Calculated properties

HSEsol run on K2CuVS4 [Fddd], (100) surface, 4.0 Å film finished: magnetization M = 0.2 μ_B/atom
HSE06 run on tetragonal Rb₂CuAuCl₆ [I4/mmm] finished: volume per atom = 29 Å³/atom
PBEsol run on monoclinic Fe₄Pt₂Pd₂Ni (100) surface [C2/m], 16.1-Å-thick slab finished: specific surface energy = 2.2 J m-2
rMS-RPBEl run on orthorhombic Au₄Si [C222₁] (remark: doubtful: it includes the strain energy of another functional's geometry) finished: E_form = -0.1 eV atom⁻¹
r2SCAN run on cubic YCr₄Cu₃O₁₂ [Im3̄] (remark: doubtful) finished: a-axis lattice constant = 7.243 Å
PBEsol run on tetragonal ThOsSi₃ (100) surface [I4mm], 12.6-Å-thick slab finished: specific surface energy = 1.7 J m-2
LDA run on zinc-blende GaN finished: calculated widest DOS gap near the Fermi level E_F = 1.921 eV, calculated energy gap between occupied and unoccupied states = 1.921 eV; vs experiment: band gap = 3.3 eV (cubic)
TASK run on InGaAl2P4 [P2221], neutral P vacancy (next to 2 Al, 1 Ga and 1 In), 32-atom cell finished: calculated widest DOS gap near the Fermi level E_F = 1.131 eV, calculated energy gap between occupied and unoccupied states = 0.000 eV
r2SCAN run on MnFe2CoNi2 [P4/mmm], (110) surface, 5.2 Å film finished: magnetization M = 2.2 μ_B/atom
r2SCAN run on tetragonal BaIrRhB₂ (100) surface [I4̄m2], 5.8-Å-thick slab finished: electronic density of states near the Fermi level (within about 0.2 eV) = 0.437 states/eV per atom
MS0 run on monoclinic KLa₂TaO₆ [C2/m], Cl_O center (site 1 of 4), 1 out of 24 (remark: doubtful: it includes the strain energy of another functional's geometry) finished: substitution energy = 4.4 eV
PBEsol+D3(BJ) run on trigonal Ag₂Cu₂Al [P3m1] (remark: doubtful: it includes the strain energy of another functional's geometry) finished: E_form = 0.1 eV atom⁻¹